Experimentally, unstrained MgSiO3 (enstatite, Pbca) has a band gap of 8.8 eV (300 K, normal-incidence specular reflectance). According to GGA-PBEsol, HP-clinoenstatite magnesium metasilicate ((001) biaxial strain, ε = -1.5%) has a calculated energy gap of 4.6 eV.
According to HSE, rhombohedral KSmTe₂ (space group R3̄m) (remark: doubtful) has a calculated energy gap of 0.4 eV.
At the HSE level, tetragonal Fe₄Al₃Si (space group P4/mmm) (remark: doubtful: it relaxed to a cell whose proportions differ from the given one's by over 8%) shows a calculated energy gap of 0.0 eV.
At the r2SCAN+SOC level, monoclinic Sc₂Ag₂AlIn (space group Pm) shows a calculated energy gap of 0.0 eV.